compound  symmetry  theory  remark  energy of mixing from SeO2 and TeO2 in the P42/mbc structure [meV/atom]
O8SeTe3  No. 40  PBEsol+D3(BJ)  doubtful: it includes the strain energy of another functional's geometry  -2.443
O16Se3Te5  No. 6  PBEsol+D3(BJ)  doubtful: it includes the strain energy of another functional's geometry  -12.29